## DyAgSb2 (P4/nmm, no. 129)
DFT-r2SCAN results
modulus of rigidity: 33.0 GPa
E: 85.8 GPa
Poisson's ratio ν: 0.30
volumetric mass density: 8.74 g cm⁻³
incompressibility K: 69.5 GPa
universal elastic anisotropy (A_U): 0.46

## Ti8BiSb2 (C2/m, no. 12)
DFT-r2SCAN results
modulus of rigidity: 46.0 GPa
E: 120 GPa
Poisson's ratio ν: 0.30
volumetric mass density: 6.68 g cm⁻³
incompressibility K: 100 GPa
universal elastic anisotropy (A_U): 1.9